Q: What does DFT-PBEsol give for an interstitial nickel atom in diamond cubic Si (space group Fd-3m) (neutral) (remark: rough, as an atom is too loosely held to be harmonic)?
A: The on-site force constant of Ni along the softest direction is 1.2 eV/Å², the middle eigenvalue of the on-site force-constant matrix of Ni is 7.5 eV/Å² and the on-site force constant of Ni along the stiffest direction is 7.5 eV/Å².

Task: estimate the DFT-r2SCAN result for a nickel dopant on a carbon site in 4H-SiC (4H polytype, quasi-cubic (k) C site, charge +2, Ni relaxed off the site, like an interstitial beside a vacancy).
Answer: on-site force constant of Ni along the softest direction 9.8 eV/Å², middle eigenvalue of the on-site force-constant matrix of Ni 17.8 eV/Å² and on-site force constant of Ni along the stiffest direction 18.4 eV/Å²

Q: What does DFT-HSE06 give for an interstitial nickel atom in diamond (C) (neutral) (remark: from a small supercell, whose images affect the defect strongly; rough, as an atom is too loosely held to be harmonic)?
A: The on-site force constant of Ni along the softest direction is 5.6 eV/Å², the middle eigenvalue of the on-site force-constant matrix of Ni is 56.5 eV/Å² and the on-site force constant of Ni along the stiffest direction is 56.5 eV/Å².

Task: estimate the DFT-HSE06 result for Ni on B's site in BN (space group F-43m) (neutral, 3 unpaired electrons) (remark: its small supercell probably lowers the symmetry; from a small supercell, whose images affect the defect strongly).
Answer: on-site force constant of Ni along the softest direction 33.1 eV/Å², middle eigenvalue of the on-site force-constant matrix of Ni 33.1 eV/Å² and on-site force constant of Ni along the stiffest direction 33.4 eV/Å²